{"formula": "BaMo2O5", "sg": "P2/m", "xc": "r²SCAN", "crystal density [g/cm^3]": 6.91, "energy above the convex hull of competing phases [meV atom⁻¹]": 35, "E_coh [eV per atom]": 5.87, "electronic DOS g(EF) [per eV per atom]": 0.20}
{"formula": "EuZn15Ge16As24P8", "sg": "P1", "xc": "r²SCAN", "crystal density [g/cm^3]": 5.08, "energy above the convex hull of competing phases [meV atom⁻¹]": 39, "E_coh [eV per atom]": 3.09}
{"formula": "CdSiP2", "sg": "Pca2_1", "xc": "r²SCAN", "crystal density [g/cm^3]": 3.96, "energy above the convex hull of competing phases [meV atom⁻¹]": -111, "E_coh [eV per atom]": 3.42, "experiment": "CdSiP2 (chalcopyrite, I-42d): density 4 g/cm³"}
{"formula": "Th2FeIr5B2", "sg": "P4/mbm", "xc": "r²SCAN", "crystal density [g/cm^3]": 16.06, "energy above the convex hull of competing phases [meV atom⁻¹]": 204, "E_coh [eV per atom]": 7.02, "electronic DOS g(EF) [per eV per atom]": 0.38}
{"formula": "Cs2InGaSe4", "sg": "C2", "xc": "r²SCAN", "crystal density [g/cm^3]": 4.32, "energy above the convex hull of competing phases [meV atom⁻¹]": 34, "E_coh [eV per atom]": 3.23}
{"formula": "Rb3Sc8S12", "sg": "C2/m", "xc": "r2SCAN+rVV10", "crystal density [g/cm^3]": 3.38, "energy above the convex hull of competing phases [meV atom⁻¹]": 12, "E_coh [eV per atom]": 5.30, "electronic DOS g(EF) [per eV per atom]": 0.27}
{"formula": "KSc8B12", "sg": "Pmma", "xc": "r2SCAN+rVV10", "crystal density [g/cm^3]": 2.89, "energy above the convex hull of competing phases [meV atom⁻¹]": 81, "E_coh [eV per atom]": 5.96, "electronic DOS g(EF) [per eV per atom]": 0.41}
{"formula": "Lu15MgTi7SbO40", "sg": "P1", "xc": "r2SCANh", "crystal density [g/cm^3]": 7.00, "energy above the convex hull of competing phases [meV atom⁻¹]": 87}
{"formula": "Be2Si2C3", "sg": "I-4m2", "xc": "r²SCAN", "crystal density [g/cm^3]": 2.99, "energy above the convex hull of competing phases [meV atom⁻¹]": 173, "E_coh [eV per atom]": 5.80}
{"formula": "Ta6NbPdSe", "sg": "P4/nmm", "xc": "r2SCAN+rVV10", "crystal density [g/cm^3]": 14.08, "energy above the convex hull of competing phases [meV atom⁻¹]": 33, "E_coh [eV per atom]": 7.31, "electronic DOS g(EF) [per eV per atom]": 0.75}
{"formula": "Ti5GeC2N2", "sg": "R-3m", "xc": "r²SCAN", "crystal density [g/cm^3]": 5.42, "energy above the convex hull of competing phases [meV atom⁻¹]": 32, "E_coh [eV per atom]": 6.52, "electronic DOS g(EF) [per eV per atom]": 0.36}
{"formula": "BaBi4Ti4O15", "sg": "P1", "xc": "r²SCAN", "crystal density [g/cm^3]": 7.26, "energy above the convex hull of competing phases [meV atom⁻¹]": 6, "E_coh [eV per atom]": 5.54, "experiment": "BaBi4Ti4O15 (bismuth layer structure): density 7.473 g/cm³ (theoretical (X-ray) density)"}
{"formula": "Li2Mg6HfW3O18", "sg": "P3", "xc": "r2SCAN+U", "crystal density [g/cm^3]": 6.17}
{"formula": "LiBaCuTe2", "sg": "Fddd", "xc": "r²SCAN", "crystal density [g/cm^3]": 5.67, "energy above the convex hull of competing phases [meV atom⁻¹]": 62, "E_coh [eV per atom]": 3.58}
{"formula": "W2N3", "sg": "P6_322", "xc": "r²SCAN", "crystal density [g/cm^3]": 12.62, "E_coh [eV per atom]": 6.62, "electronic DOS g(EF) [per eV per atom]": 0.027}
{"formula": "Rh2CuBi6", "sg": "Cm", "xc": "r²SCAN", "crystal density [g/cm^3]": 10.94, "energy above the convex hull of competing phases [meV atom⁻¹]": 99, "E_coh [eV per atom]": 3.22, "electronic DOS g(EF) [per eV per atom]": 0.47}
{"formula": "B2S3", "sg": "Cm", "xc": "vdW-DF3-opt2", "crystal density [g/cm^3]": 2.23, "energy above the convex hull of competing phases [meV atom⁻¹]": 73, "experiment": "B2S3 (monoclinic, P21/c): density 1.93 g/cm³"}
{"formula": "CaNi4O8", "sg": "P6_3/mmc", "xc": "r2SCAN+U+rVV10", "crystal density [g/cm^3]": 4.37, "energy above the convex hull of competing phases [meV atom⁻¹]": 46}
{"formula": "Pd5InAl2", "sg": "Pbam", "xc": "r2SCAN+rVV10", "crystal density [g/cm^3]": 9.67, "energy above the convex hull of competing phases [meV atom⁻¹]": 60, "E_coh [eV per atom]": 4.75, "electronic DOS g(EF) [per eV per atom]": 0.38}
{"formula": "LaSiTe3", "sg": "P21/c", "xc": "r2SCAN+rVV10", "crystal density [g/cm^3]": 5.69, "energy above the convex hull of competing phases [meV atom⁻¹]": 1, "E_coh [eV per atom]": 4.33}
{"formula": "TiGeO4", "sg": "Pmn21", "xc": "r²SCAN", "crystal density [g/cm^3]": 5.18, "E_coh [eV per atom]": 5.88}
{"formula": "Ni2Ir", "sg": "Cmcm", "xc": "r²SCAN", "crystal density [g/cm^3]": 14.30, "energy above the convex hull of competing phases [meV atom⁻¹]": 43, "E_coh [eV per atom]": 5.45, "electronic DOS g(EF) [per eV per atom]": 0.96}
{"formula": "Ti2Al3N", "sg": "P6_3/mmc", "xc": "GGA-PBEsol", "crystal density [g/cm^3]": 3.72, "energy above the convex hull of competing phases [meV atom⁻¹]": 124, "electronic DOS g(EF) [per eV per atom]": 0.46}
{"formula": "rock-salt YS", "sg": "Fm-3m", "xc": "r2SCAN+rVV10", "crystal density [g/cm^3]": 4.81, "E_coh [eV per atom]": 6.02, "electronic DOS g(EF) [per eV per atom]": 0.442, "experiment": "density 4.95 g/cm³ (cubic, theoretical density)"}
{"formula": "W2ReRh3", "sg": "Pmma", "xc": "r²SCAN", "crystal density [g/cm^3]": 16.57, "energy above the convex hull of competing phases [meV atom⁻¹]": 35, "E_coh [eV per atom]": 6.81, "electronic DOS g(EF) [per eV per atom]": 0.55}
{"formula": "PbNd6Ge2S14", "sg": "P3", "xc": "r²SCAN", "crystal density [g/cm^3]": 5.13, "energy above the convex hull of competing phases [meV atom⁻¹]": 21}
{"formula": "CsSe4S5", "sg": "P-1", "xc": "r2SCAN+rVV10", "crystal density [g/cm^3]": 3.57, "energy above the convex hull of competing phases [meV atom⁻¹]": 48, "E_coh [eV per atom]": 2.92}
{"formula": "Li2BeO2", "sg": "Ibam", "xc": "r²SCAN", "crystal density [g/cm^3]": 2.35, "energy above the convex hull of competing phases [meV atom⁻¹]": 16, "E_coh [eV per atom]": 4.90}
{"formula": "BaZn7Sc16O32", "sg": "P-43m", "xc": "r2SCANh", "crystal density [g/cm^3]": 4.44, "energy above the convex hull of competing phases [meV atom⁻¹]": 50}
{"formula": "Ta2SiTe4", "sg": "P-1", "xc": "r2SCAN+rVV10", "crystal density [g/cm^3]": 8.30, "energy above the convex hull of competing phases [meV atom⁻¹]": -22, "E_coh [eV per atom]": 4.95}
{"formula": "Ce2ZrO6", "sg": "Ccce", "xc": "r²SCAN", "crystal density [g/cm^3]": 6.72, "energy above the convex hull of competing phases [meV atom⁻¹]": 35, "E_coh [eV per atom]": 7.10}
{"formula": "RhAsSe", "sg": "P21", "xc": "r2SCAN+rVV10", "crystal density [g/cm^3]": 8.10, "energy above the convex hull of competing phases [meV atom⁻¹]": 19, "E_coh [eV per atom]": 4.52, "experiment": "RhAsSe (pyrite type, Pa-3): density 8.16 g/cm³ (298 K, X-ray density)"}